zircon (ZrSiO₄), N substituting for O (N_{O}), net magnetization 0 μB (q = +1), 1 μB (q = 0) / r2SCAN + one-dimensional multiphonon theory with HSE06 coupling (remark: one charge is never the lowest (negative U); the same atoms are lower as another defect; the spin is unsure; a lower electronic state was found; the carrier changes its orbital on the way; one vibration describes it poorly; other routes probably dominate; such values missed their lab check badly, and real capture can be far faster) / σ_p(T = 300 K) for direct multiphonon capture of a hole at a defect of charge 0 1.3e-24 cm²